Simulation summary

Compound & Space group & System & Functional & Result \\
\hline
La6MgSn2S14 & P3 & - & HSE06 hybrid DFT & calculated band gap Eg 3.0 eV \\
SnGeS4 & C2/m & 119Sn Mössbauer spectrum & r²SCAN+rVV10 & Sn isomer shift relative to CaSnO3 or SnO2 1.07 mm/s; tin quadrupole splitting Δ -0.09 mm/s; principal component of the electric field gradient at the tin site 0.97 ×10²¹ V/m²; EFG asymmetry parameter η at the Sn site 0.84 \\
TaAgAu2 & R3m & - & r2SCAN meta-GGA & plasma frequency 5.73 eV; Fermi-surface rms average of vF 7.26 ×10⁵ m/s; bulk resistivity × electron mean free path 11.4 ×10⁻¹⁶ Ω m²; plasma frequency along the direction where it is lowest 5.11 eV; Drude plasma energy (maximum over directions) 6.02 eV; ρ0λ along the best axis 10.9 ×10⁻¹⁶ Ω m² \\
Nb3W3Mo2 & Immm & - & r2SCAN meta-GGA & bare conduction-electron plasma energy Ep 7.36 eV; minimum unscreened plasma energy over polarizations 6.84 eV; lowest volume plasmon energy Ep 10.86 eV; Q_LSP (−ε′/ε″) at 633 nm 0.16; total solar absorptance of an opaque surface 34 %; daylight transmittance of a 10 nm film 19 % \\
CaPt2Ge & Cmcm & - & r2SCAN meta-GGA & Im ε_inter at ħω = 0.5 eV 28; Im ε_inter at ħω = 0.75 eV 32; Im ε_inter at ħω = 1 eV 26; Im ε_inter at ħω = 1.25 eV 25; Im ε_inter at ħω = 1.5 eV 23; Im ε_inter at ħω = 2 eV 16 \\
Ca3Fe4V6O24 & P-1 & - & r²SCAN+U & effective mass of electrons 18.00 m_0 \\
RbBiMnCl6 & P-31c & - & r²SCAN+U+rVV10 & absolute value of the nuclear quadrupole coupling constant of bismuth 20.3 MHz; Bi NQR frequency ν_NQR (highest line) 3.39 MHz; principal component of the electric field gradient at the manganese site -0.23 ×10²¹ V/m²; EFG asymmetry parameter η at the Mn site 0.00; absolute value of the nuclear quadrupole coupling constant of manganese 1.87 MHz; Mn NQR frequency ν_NQR (highest line) 0.562 MHz \\
Lu6Si4O17 & P2/c & - & r2SCAN meta-GGA & shortest Si–O distance 1.62 Å; shortest Lu–O distance 2.17 Å \\
ScPd3Ga & Cmcm & - & r2SCAN meta-GGA & ε1 at 633 nm 0.90; Im(ε) at 633 nm 13 \\
Ba(ClO4)2 & Fddd & - & r2SCAN meta-GGA & stiffness coefficient c44 12.1 GPa; stiffness coefficient c55 13.8 GPa; stiffness coefficient c66 10.5 GPa \\
Ag8Sb5As3S16 & P1 & - & r2SCAN meta-GGA & shortest As–S distance 2.25 Å; shortest Sb–S distance 2.45 Å; shortest Ag–S distance 2.57 Å \\
Ca2GeSi & Amm2 & - & r2SCAN meta-GGA & bare conduction-electron plasma energy Ep 2.74 eV; minimum unscreened plasma energy over polarizations 1.97 eV; lowest volume plasmon energy Ep 13.10 eV; total solar absorptance of an opaque surface 63 %; daylight transmittance of a 10 nm film 32 %; width of the photon-energy range with hyperbolic dispersion 0.03 eV \\
Li3CuHf2Se6 & C2/m & - & r²SCAN shifted to the HSE06 gap & calculated absorption onset energy minus bandgap 0.50 eV; threshold energy for direct absorption of 10 per micrometer 2.09 eV; optical absorption coefficient for vertical transitions at a wavelength of 589 nm 14 per μm; ideal solar cell efficiency for a 0.5 μm thick absorber with direct absorption only 18.6 % \\
Nb4Rh5In & P4/mmm & - & r2SCAN meta-GGA & shear modulus of elasticity 83.5 GPa; Young's modulus (Y) 222 GPa; Poisson's ratio ν 0.33; ρ 10.5 g/cc; bulk modulus 220 GPa; A^U 0.65 \\
K2ZnSnSe4 & I-42m & - & r²SCAN+rVV10 & average QTAIM atomic volume of K 19.9 Å^3; average QTAIM atomic volume of Zn 14.7 Å^3; average QTAIM atomic volume of Sn 19.9 Å^3; average QTAIM atomic volume of Se 34.8 Å^3 \\
GeTe & P3m1 & - & r²SCAN+rVV10 & ρ × λ (worst axis) 136 ×10⁻¹⁶ Ω m² \\